Simulation summary

compound & system & functional & remark & core-level C 1s binding-energy shift (relative to C bonded to H and 2 N in gaseous imidazole) [eV] & initial-state part of the C 1s shift (relative to C bonded to H and 2 N in gaseous imidazole) [eV] & final-state (screening) part of the C 1s shift (relative to C bonded to H and 2 N in gaseous imidazole) [eV] \\
\hline
(101) face of alpha-cristobalite SiO$_2$ carrying 4.9 hydroxyls per square nanometre as single silanols & C atom (in a molecule with no bond to the surface; bonded to H and 2 N) of intact adsorbed imidazole, surface concentration Γ = 0.61 nm⁻² & r2SCAN ΔSCF on r2SCAN+rVV10 geometries & not checked against measurements & -0.09 & 0.73 & -0.82 \\